DFT results

Task: estimate the r2SCAN+rVV10 with HSE06 band edges result for monolayer GeI2 stacked on monolayer GeS (remark: this method failed a lab check: barrier for holes).
Answer: hole barrier from the lower sheet into the upper 0.789 eV

Q: What does r2SCAN+rVV10 with HSE06 band edges give for monolayer MoSTe stacked on monolayer HfSeS (remark: unreliable, as it has next to no gap; this method failed a lab check: barrier for holes)?
A: The hole barrier from the lower sheet into the upper is -1.24 eV.

Task: estimate the r2SCAN+rVV10 with HSE06 band edges result for monolayer PtTeS stacked on monolayer PtSe2 (remark: this method failed a lab check: barrier for holes).
Answer: hole barrier from the lower sheet into the upper 0.449 eV

Q: What does r2SCAN+rVV10 with HSE06 band edges give for monolayer PbFI stacked on monolayer WSe2 (remark: this method failed a lab check: barrier for holes)?
A: The hole barrier from the lower sheet into the upper is 1.72 eV.

Q: What does r2SCAN+rVV10 with HSE06 band edges give for PtTeSe on Mo0.75W0.25Te2 (remark: this method failed a lab check: barrier for holes)?
A: The hole barrier from the lower sheet into the upper is 0.397 eV.

Q: What does r2SCAN+rVV10 with HSE06 band edges give for monolayer PtSe2 stacked on monolayer PdSe2 (remark: this method failed a lab check: barrier for holes)?
A: The hole barrier from the lower sheet into the upper is -0.147 eV.

Task: estimate the r2SCAN+rVV10 with HSE06 band edges result for monolayer MoxW1−xTe2 (x = 0.25) stacked on monolayer PtSeTe (remark: this method failed a lab check: barrier for holes).
Answer: hole barrier from the lower sheet into the upper 0.0600 eV

Task: estimate the r2SCAN+rVV10 with HSE06 band edges result for monolayer WTeSe stacked on monolayer MoSTe (remark: this method failed a lab check: barrier for holes).
Answer: hole barrier from the lower sheet into the upper 0.592 eV

Task: estimate the r2SCAN+rVV10 with HSE06 band edges result for monolayer CH stacked on monolayer SnSe (remark: this method failed a lab check: barrier for holes).
Answer: hole barrier from the lower sheet into the upper 0.836 eV

Q: What does r2SCAN+rVV10 with HSE06 band edges give for Bi2Te3 on HfNBr (remark: this method failed a lab check: barrier for holes)?
A: The hole barrier from the lower sheet into the upper is -1.40 eV.

Q: What does r2SCAN+rVV10 with HSE06 band edges give for MoTe2 on PtSeTe (remark: this method failed a lab check: barrier for holes)?
A: The hole barrier from the lower sheet into the upper is 0.301 eV.

Q: What does r2SCAN+rVV10 with HSE06 band edges give for monolayer CH stacked on monolayer GaGeTe (remark: this method failed a lab check: barrier for holes)?
A: The hole barrier from the lower sheet into the upper is 0.0976 eV.